Calculated properties

Formula; Space group; System; Theory; Remark; E_surf [J m-2]
Sn4Ni(100) surface; P4/nbm; film thickness 12.5 Å; HSE; doubtful: it includes the strain energy of another functional's geometry; 0.7
AuNbSe2(10-10) surface; P63/mmc; film thickness 8.9 Å; r²SCAN; -; 0.8
CuNi4Se8(001) surface; F-43m; film thickness 4.9 Å; DFT-LDA; doubtful: it includes the strain energy of another functional's geometry; 0.5
ZnSr4Ba(110) surface; P4/mmm; film thickness 8.5 Å; r²SCAN; -; 0.4
MgNiSn2; Cmmm; (100) surface, 11.5 Å film; HSE; doubtful: it includes the strain energy of another functional's geometry; 0.8
Zr2La2O5Te2(101) surface; I4/mmm; film thickness 8.1 Å; r²SCAN; -; 0.7
palladium monosulfide (PdS); P63/mmc; (11-20) facet, film thickness 9.0 Å; BLYP; doubtful: it includes the strain energy of another functional's geometry; 0.2
Pt2HfMgSr(100) surface; I-4m2; film thickness 8.7 Å; PET-OMAD-S (machine-learned potential); -; 1.1
GaPdY2(110) surface; P4/mmm; film thickness 12.4 Å; WC; doubtful: it includes the strain energy of another functional's geometry; 1.2
SnS2; I-42d; (110) surface, 6.1 Å film; HSE; -; 0.4
potassium monophosphide (KP); P212121; (100) facet, film thickness 9.0 Å; PET-OMAD-S (machine-learned potential); -; 0.4
Zn3Pd2Ti(110) surface; P4mm; film thickness 6.7 Å; DFT-LDA; doubtful: it includes the strain energy of another functional's geometry; 1.8